Q: What does transition-state theory on rev-vdW-DF2//r2SCAN+rVV10 give for the reaction O-H* + MoCl5 → O-MoCl4* + HCl on amorphous SiO2 with 4.1 OH per nm² (1.45 nm² cell, gas at 10 Pa) (remark: this method missed its lab check on sticking probabilities; a lower path may exist; one patch of a glass that a learned potential made; the slab has a lower form)?
A: The Arrhenius activation energy Ea with the adsorbed state as initial state, T = 250 °C is 0.54 eV, the log10[k(250 °C)/s⁻¹] for the adsorbed precursor state reacting is 8.1, the log10(k_−1/s⁻¹) for the reverse step at 250 °C is 9.8 and the log10 of the reactive uptake coefficient at 250 °C is -2.0.